Simulation summary

Ir(111), with a quarter layer of O in fcc hollows (2×2), C atom (bonded to 3 H and N; C-N 1.38 Å; one of 3 alike) of intact adsorbed Al(NMe2)3, coverage 0.98 per nm² / PBEsol ΔSCF on r2SCAN+rVV10 geometries (remark: its lab check passed, but had no case like this) / BE(C 1s) relative to the Fermi edge with single-line experimental calibration 284.73 eV
gallium zinc oxide (amorphous, 2 Ga per 1 Zn), Ga atom (bonded to 4 O; 2.26 Å from the defect) at an O vacancy holding two H (charge 0; as two H on metals; the missing O was bonded to 2 Ga and 1 Zn; nearest metals Ga at 2.0 Å, Zn at 2.0 Å, Ga at 2.3 Å, Ga at 3.2 Å and Ga at 3.2 Å) / HSE06 on r2SCAN geometries (remark: such values missed their lab check; a learned potential made the glass) / gallium-71 quadrupolar coupling C_Q 32.7 MHz
OH-terminated α-cristobalite SiO2(101) with 4.9 OH nm⁻² as single silanols, reaction O-SiCl3* + OH → O-SiCl2(OH)* + Cl (ligand's substitution by a radical; following O-H* + SiCl4 → O-SiCl3* + HCl; the grafted Si is bonded to one O of the surface), simulation cell of area 1.63 nm² / r2SCAN+rVV10 (remark: charges from the smooth valence density) / net Bader charge of the reacting Si at the TS 2.99 e / net Bader charge of the reacting Cl at the TS -0.60 e / net Bader charge of the reacting O at the TS -0.73 e
zinc-blende ZnSe (F-43m), rhodium on the zinc site / r2SCAN with HSE06 band edges (remark: less sure for a partly filled d or f shell; a charge may not be stable; the host's gap may be too narrow) / (+1/+2) CTL above the VBM 0.11 eV / (+1/+2) CTL below the CBM 2.31 eV